Calculated properties

HfTiTe4 (P2/m) by optB88-vdW => bulk modulus B 30 GPa
Y$_{4}$PtIn$_{3}$ (P4/mmm) by DFT-PBEsol => bulk modulus B 73 GPa
Sr$_{2}$N$_{2}$Cl (C2/c) by DFT-PBEsol => bulk modulus B 48 GPa
In$_{2}$Al$_{3}$P$_{3}$As$_{2}$ (Cm) by GFN1-xTB (tight binding) => bulk modulus B 66 GPa
Ti$_{3}$Ni$_{3}$PtBi$_{4}$ (Cm) by SevenNet-0+D3(BJ) (machine-learned potential) => bulk modulus B 110 GPa
In2AlGaSSe3 (Pm) by r2SCAN+D3(BJ) => bulk modulus B 28 GPa
Al3GaTe10 (P1) by rVV10 (remark: doubtful: it relaxed to a cell whose proportions differ from the given one's by over 8%) => bulk modulus B 22 GPa
Ti6CoSe2 (P-62m) by SevenNet-l3i5 (machine-learned potential) => bulk modulus B 99 GPa
Rb$_{2}$KNaCu$_{2}$As$_{2}$ (Pm) by DFT-r2SCAN => bulk modulus B 20 GPa
K$_{2}$AgAuS$_{2}$ (C2/m) by PET-OMat-S+D3(BJ) (machine-learned potential) => bulk modulus B 22 GPa
Sc5PBi2As2 (Imm2) by PET-OMat-S (machine-learned potential) => bulk modulus B 73 GPa
Y$_{6}$Ga$_{2}$Al (P-62m) by MACE-MPA-0 (machine-learned potential) => bulk modulus B 50 GPa
NbCoC$_{2}$ (P4/mmm) by DFT-HSE06 => bulk modulus B 298 GPa
K$_{4}$NiPdTe$_{4}$ (C2/m) by PET-OMat-S (machine-learned potential) => bulk modulus B 23 GPa
NiPd$_{3}$Au$_{3}$Al (C2/c) by PET-OMat-S (machine-learned potential) => bulk modulus B 153 GPa
Ti$_{3}$Si$_{5}$Ge (C2) by PET-MAD-S 1.6 (machine-learned potential) => bulk modulus B 130 GPa